compound  space group  case  theory  remark  result
gas-phase dissociative ionization e⁻ + Bi(NMe2)3 → Bi(NMe2)2⁺ + NMe2 + 2 e⁻  -  -  PBE0-D3(BJ)//ωB97X-D3(BJ)  not checked against measurements  0 K thermochemical threshold energy 7.94 eV
rutile-type TiO2 with 2 substitutional Ga on the Ti sublattice and 1 vacancy on the O sublattice per 8-formula-unit cell  -  most energetically favorable configuration examined, (110) film with -2% biaxial misfit strain, symmetry Cm, ideal rutile parent-cell axes a ≤ b, constant-strain monodomain response at 0 K  PBEsol  the same calculation in r2SCAN+rVV10 missed its lab check; for one orientation of the dopants; the cell is polar, so this may be a frozen ferroelectric's response; undoped rutile TiO2 comes out much too soft  lowest eigenvalue of ε(0) 36.2; intermediate principal static dielectric constant 42.3; largest principal zero-frequency dielectric constant 133
HfSiO4  I41/amd  N on O's site next to interstitial H, charge -1, spin 1/2, about C1 symmetry, nucleus: O with 1 Si at 1.61 Å and 2 Hf at 2.21 Å, 2.21 Å from the atom with the most spin  HSE06  this charge is never the stable one  ¹⁷O isotropic hyperfine coupling constant 6.48 MHz; ¹⁷O dipolar hyperfine coupling T (A∥ = a_iso + 2T) -1.61 MHz; eQV_zz/h at the ¹⁷O nucleus -2.58 MHz; asymmetry parameter η 0.83; net unpaired spin inside the atomic Voronoi polyhedron 0.043 electrons; s-projected spin magnetization within the atom's PAW sphere -0.001 electrons
amorphous In-Ga-Zn oxide (In:Ga:Zn = 1:3:2)  -  Zn atom (bonded to 4 O at 1.92 to 2.15 Å), defect-free, quenched sample 1  r2SCAN with semicore states  such values missed their lab check; a learned potential made the glass  QCC C_Q for Zn-67 21.9 MHz
the gas-phase silylation TiCl4 + SiH4 → Ti(SiH3)Cl3 + HCl  -  -  ωB97M-V//ωB97X-D3(BJ)  -  quantum tunnelling correction factor at 100 °C from the Eckart model for the highest transition state 1.2; quantum tunnelling correction factor at 200 °C from the Eckart model for the highest transition state 1.1; quantum tunnelling correction factor at 300 °C from the Eckart model for the highest transition state 1.1; quantum tunnelling correction factor at 400 °C from the Eckart model for the highest transition state 1
reaction Al(N(CH3)2)2(CH3)* → Al(N(CH3)2)(CH3)* + N(CH3)2* on Al-terminated Al3Ta(110)  -  -  r2SCAN+rVV10//rev-vdW-DF2  this method puts whole depositions too far uphill  energy of reaction with all species adsorbed separately 0.35 eV
gas-phase reaction MgPh2 → MgPh + Ph  -  -  ωB97M(2)//PBE0-D3(BJ)  not checked against measurements  bond dissociation enthalpy (BDE) at 298 K 303.6 kJ/mol
monoclinic zirconia  P21/c  carbon-for-oxygen substitution complexed with a carbon-for-oxygen substitution (C_O–C_O), charge 0, at a 4-fold site of O and a 3-fold site of O, C1 symmetry, local vibrational mode: the only one, mainly a stretch of C-C  PBEsol at r2SCAN's lattice  its lab check passed, but had no case like this  harmonic frequency ω 1348 cm-1
amorphous indium gallium zinc oxide with an atomic ratio of In:Ga:Zn = 5:1:6  -  O atom (bonded to 3 In and 1 Zn; 3.18 Å from the defect) at an O vacancy holding two H (charge +2; as one H on metal and a hydroxyl; the missing O was bonded to 1 In and 3 Zn; nearest metals Zn at 1.8 Å, In at 2.0 Å, Zn at 2.4 Å, Zn at 2.4 Å and In at 3.6 Å)  HSE06 on r2SCAN geometries  such values missed their lab check; a learned potential made the glass; includes a lasting rearrangement of the glass  ¹⁷O quadrupolar coupling constant C_Q 2.38 MHz
3C-SiC (F-43m) with N on 6.25% of the Si sites (3.0×10²¹ cm⁻³)  -  periodic array of neutral dopants, at the undoped r2SCAN lattice, site symmetry 3m, no spin-orbit coupling  TASK on r2SCAN geometries  not checked against measurements; the valence band edge is ill-defined  calculated VBM-referenced mean energy of the in-gap impurity band (IB) for minority spin 0.32 eV; calculated offset from the valence band maximum to the lower edge of the minority-spin in-gap dopant band -0.14 eV; calculated in-gap impurity band (IB) upper edge for minority spin (VBM = 0) 0.82 eV; band filling of the minority-spin impurity states in the gap 100 %; N character of the minority-spin in-gap impurity band 23 %; in-gap IB weight on the NN atoms of N (minority spin, ↓) 29 %
decomposition of SiH4* to SiH3* + H* on the Co/Si termination of CoSi(100) in the presence of preadsorbed cobalt (20.5 atoms/nm²)  -  slab area 1.17 × 10⁻¹⁴ cm² per cell  rev-vdW-DF2  this method missed its lab check on clean surfaces' barriers; the barrier may be too low, as DFT didn't follow the whole path; the clean surface's value is doubtful  change in apparent activation energy relative to the clean surface, both measured from the gas phase -0.71 eV
tetragonal (P42/nmc) ZrO2 with Ba on 3.12% of the cation sites and compensating vacancies on 1.56% of the O sites  -  clamped to the polar phase's (111) plane at +2% biaxial strain, in its own lowest orientation, one quasi-random Zr31BaO63 cell  r2SCAN+rVV10  the tetragonal cell is distorted, and is tetragonal only on average  average dynamical charge of Ba, Born (transverse) 2.79 e; average dynamical charge of Zr, Born (transverse) 5.37 e; average dynamical charge of O, Born (transverse) -2.69 e